Calculated properties

| formula | system | functional | remark | Ga 1s BE shift (initial state only) vs. mean Ga BE of the defect-free film [eV] | initial-state Ga 1s core-level binding energy shift relative to the same atom in the defect-free structure [eV] |
|---|---|---|---|---|---|
| am-InGaZnO4 | Ga atom (bonded to 4 O; 3.48 Å from the defect) at interstitial H (charge -1; as H on metal; nearest metals Zn at 1.7 Å, Ga at 1.9 Å, In at 3.0 Å, In at 3.3 Å and Zn at 3.4 Å) | r²SCAN | not checked against measurements; a learned potential made the glass; usually not the lowest form at this charge; without the cell's charged background, about 0.2 eV higher per unit of positive charge; with the core hole its sign may differ | -0.04 | -0.04 |